| crystal | space group | functional | result |
|---|---|---|---|
| Fe1 Mg4 O5 | P-1 | r²SCAN+U | second-order elastic constant C24 5.5 GPa; second-order elastic constant C25 3.0 GPa; second-order elastic constant C26 -1.3 GPa; second-order elastic constant C34 17.5 GPa; second-order elastic constant C35 -2.4 GPa; second-order elastic constant C36 -4.5 GPa |
| Cu1 Hf2 Ni2 | Immm | r²SCAN | second-order elastic constant C44 45.2 GPa; second-order elastic constant C55 50.4 GPa; second-order elastic constant C66 89.0 GPa |